* zincblende BN, B on the N site, charge +4, atom: N with 5 B at 1.53 to 1.80 Å, 1.6 Å from the defect: r2SCAN ΔSCF (remark: such values missed their lab check) N 1s core-electron binding energy shift (ΔCEBE) relative to the pristine lattice 3.59 eV, initial-state contribution to the N 1s core-level shift relative to the perfect crystal 3.98 eV, final-state contribution to the N 1s core-level shift relative to the perfect crystal -0.39 eV
* w-AlN, pair made of a B dopant on an Al site and a Si dopant on an Al site, charge -1, atom: N with 1 Si at 1.68 Å and 2 Al at 1.84 to 1.85 Å, 1.7 Å from the defect: r2SCAN ΔSCF (remark: such values missed their lab check) N 1s core-electron binding energy shift (ΔCEBE) relative to the pristine lattice -1.17 eV, initial-state contribution to the N 1s core-level shift relative to the perfect crystal -1.18 eV, final-state contribution to the N 1s core-level shift relative to the perfect crystal 0.01 eV
* α-cristobalite SiO2(101) slab with a surface F density of 4.9 atoms/nm², N atom (in C9H17N2Zr; bonded to 2 C and Zr; one of 2 alike) of reacted ZrCp(NMe2)3 (split into C9H17FN2Zr (with F from the slab, with no bond to the surface) and C2H6N (on Si)), at a coverage of 0.61/nm²: HSE06 ΔSCF on r2SCAN+rVV10 geometries (remark: not checked against measurements; other products may be lower) nitrogen 1s core-level binding-energy shift relative to gas-phase CpZr(NMe2)3 N bonded to 2 C and Zr, averaged over 3 atoms 0.54 eV
* adsorbate-free Cu(111), N atom (bonded to H and 2 C, and to Cu of the surface) of intact adsorbed HNEt2, at a coverage of 1.14/nm²: RPBE ΔSCF on r2SCAN+rVV10 geometries (remark: not checked against measurements) core-level N 1s binding-energy shift (relative to N bonded to H and 2 C in gaseous HNEt2, after adding the adsorbate-free surface's work function) -0.21 eV
* hydroxylated anatase TiO2(001) slab with 4.7 terminally bound OH per nm² of surface, N atom (bonded to 2 H and C, and to Ti of the surface) of intact adsorbed aniline, at a coverage of 0.78/nm²: r2SCAN ΔSCF on r2SCAN+rVV10 geometries (remark: not checked against measurements; the real surface's full reconstruction is left out) N 1s CLS vs. N bonded to 2 H and C in gaseous benzenamine 0.37 eV, initial-state part of the N 1s shift (relative to N bonded to 2 H and C in gaseous aniline) 1.91 eV, final-state (screening) part of the N 1s shift (relative to N bonded to 2 H and C in gaseous aniline) -1.54 eV
* beta-Si3N4, pair made of a Hf dopant on a Si site and a P dopant on a Si site, charge -1, atom: N with 1 P at 1.62 Å, 1 Si at 1.69 Å and 1 Hf at 2.04 Å, 1.6 Å from the defect: PBEsol ΔSCF on r2SCAN geometries (remark: such values missed their lab check) N 1s binding energy shift with respect to the corresponding site in the pristine bulk -0.69 eV, N 1s XPS chemical shift vs. the mean of all nitrogen sites in the defect-free crystal -0.98 eV
* bare, unpassivated (-111) surface of the monoclinic polymorph of ZrO2, N atom (in C4H12HfN2; bonded to 2 C and Hf, and to Zr of the surface; one of 2 alike) of the adsorbed product of the step Hf(NMe2)3* → Hf(NMe2)2* + NMe2* (earlier: Hf(NMe2)4 dissociates at its bond to NMe2), at a coverage of 0.75/nm²: PBEsol ΔSCF on r2SCAN+rVV10 geometries (remark: not checked against measurements; the product may have lower forms) core-level shift (CLS) of N 1s referenced to the N atom with 2 C and one Hf as nearest neighbors in an isolated Hf(NMe2)4 molecule 0.40 eV
* hydroxylated monoclinic HfO2 (001) facet with 7.6 μ-OH groups per nm², N atom (in C12H29N3Ta; bonded to 2 C and Ta) of the adsorbed product of the step O-H* + Ta(NtBu)(NEt2)3 → O-Ta(NtBu)(NEt2)2* + HNEt2, at a coverage of 0.95/nm²: r2SCAN ΔSCF on r2SCAN+rVV10 geometries (remark: not checked against measurements; the product may have lower forms) N 1s core-electron binding-energy shift compared with N bonded to 2 C and Ta in isolated gas-phase Ta(NtBu)(NEt2)3 -0.27 eV, initial-state part of the N 1s shift (relative to N bonded to 2 C and Ta in gaseous Ta(NtBu)(NEt2)3) 0.67 eV, final-state (screening) part of the N 1s shift (relative to N bonded to 2 C and Ta in gaseous Ta(NtBu)(NEt2)3) -0.94 eV